Compound & Symmetry & Case & Functional & Remark & Mean Fermi velocity [×10⁵ m/s] \\
\hline
ScRuP & P-62m & r2SCAN structure & r2SCAN meta-GGA & - & 5.89 \\
NaHg$_2$ & P6/mmm, no. 191 & r2SCAN structure & HSE06 hybrid DFT & the lattice has imaginary phonons at 295 K in one or more functionals & 12.7 \\
YHg$_3$ & P6$_3$/mmc, no. 194 & r2SCAN structure & r2SCAN with spin–orbit coupling & - & 6.93 \\
CaGa$_2$ & P6$_3$/mmc, no. 194 & r2SCAN structure & DFT (PBEsol) & - & 6.15 \\
CaRhIn & Pnma, no. 62 & r2SCAN structure, axes b < a < c & DFT (PBEsol) & - & 5.59 \\
Ta$_3$S$_2$ & Aem2, no. 39 & r2SCAN structure, axes c < a < b & r2SCAN meta-GGA & its Fermi surface is small, so slight doping could change this greatly & 1.97 \\
CsCl-type OsSi & - & r2SCAN structure & r2SCAN with spin–orbit coupling & - & 10.4 \\
Ta3Sb & Pm-3n & r2SCAN structure & r2SCAN with spin–orbit coupling & - & 3.16 \\
antiperovskite Sc$_3$InN & Pm$\bar{3}$m, no. 221 & r2SCAN structure & r2SCAN with spin–orbit coupling & - & 3.56 \\
La$_3$Pd$_4$Ge$_4$ & Immm, no. 71 & r2SCAN structure, axes a < b < c & DFT (PBEsol) & - & 4.05 \\
PdHg & P2$_1$3, no. 198 & r2SCAN structure & HSE06 hybrid DFT & - & 8.42 \\
TiOsGe & Ima2, no. 46 & r2SCAN structure, axes c < a < b & r2SCAN meta-GGA & - & 2.66 \\
Zr$_2$CuSi$_4$ & Cmcm, no. 63 & r2SCAN structure, axes c < a < b & r2SCAN with spin–orbit coupling & - & 5.50 \\
LaCuSn & P63/mmc & r2SCAN structure & r2SCAN with spin–orbit coupling & - & 5.12 \\
Nb2Be17 & R-3m & r2SCAN structure & DFT (PBEsol) & - & 5.74 \\
ZrNiAl-type LaPdSn & - & r2SCAN structure & r2SCAN meta-GGA & - & 4.14 \\
BaAs3 & C2/m & r2SCAN structure, axes c < b < a & r2SCAN with spin–orbit coupling & without dispersion, so weakly bound layers or chains may lie too far apart; its Fermi surface is small, so slight doping could change this greatly; it has a gap, or nearly one, in some functional, so may be no metal & 3.19 \\
C14 SrMg$_2$ & P6$_3$/mmc, no. 194 & r2SCAN structure & LAK & - & 5.41 \\
TaNi$_2$Te$_3$ & P2$_1$/m, no. 11 & r2SCAN structure, axes b < a < c & r2SCAN meta-GGA & without dispersion, so weakly bound layers or chains may lie too far apart & 3.25 \\
Lu$_2$Ni$_{12}$As$_7$ & P$\bar{6}$, no. 174 & r2SCAN structure & LAK & - & 2.22 \\
Zr$_2$CS MAX phase & P6$_3$/mmc, no. 194 & r2SCAN structure & r2SCAN meta-GGA & - & 6.41 \\
YZnGa & P6$_3$/mmc, no. 194 & r2SCAN structure & DFT (PBEsol) & - & 5.62 \\
BaRh$_2$Si$_2$ & P2$_1$/c, no. 14 & r2SCAN structure, axes b < c < a & LAK & - & 3.79 \\
CaGaSn & P6$_3$/mmc, no. 194 & r2SCAN structure & LAK & - & 5.43 \\